Computed values

At the r²SCAN, averaged at 300 K level, ordered Sr0.5Ca0.5PbS2 in P21/m, monoclinic shows a mean hole effective mass mh* of 0.24 m_e. At the phonons alone in r²SCAN, at 300 K level, HfSiSe in P4/nmm, tetragonal shows a r2SCAN electron mean free path at 300 K of 21.8 nm.